Calculated properties

According to HSE06+D3, Mo$_{17}$RuS$_{36}$ (Amm2) has a magnetic moment per atom of 0.00 Bohr magnetons per atom. According to r²SCAN, Ca$_5$Cd$_2$O$_8$Sr (Cmmm) has a magnetic moment per atom of 0.00 Bohr magnetons per atom. At the r²SCAN level, CuK$_2$P$_4$Ru$_3$ (P-4m2) shows a magnetic moment per atom of 0.00 Bohr magnetons per atom. At the r²SCAN level, Al$_2$BaC$_2$ (P-3m1) shows a magnetic moment per atom of 0.00 Bohr magnetons per atom.